When an O atom (neighbours Ga at 1.81 Å (which has 4 O), Ga at 1.88 Å (5 O), Zn at 1.97 Å (5 O)) in InGaZnO$_{4}$ quenched into the amorphous state at 270 K ps⁻¹ (no defects, quench #4, broadening = 1 eV, energy calibrated to expt. ZnO peak) is calculated with LAK with a full core hole on r²SCAN geometries (remark: such values missed their lab check; a learned potential made the glass), the O K-edge absorption threshold (taken at a cross-section of 0.25 Mb) is 532.77 eV, the center of mass of the O K-edge XAS spectrum between 528 and 548 eV is 538.62 eV, the photon energy of the 1st of 3 absorption maxima at the oxygen K edge is 534.4 eV, the O K-edge photoabsorption peak location (no. 2 of 3) is 535.8 eV and the oxygen K-edge NEXAFS peak position (3rd peak out of 3) is 539.8 eV.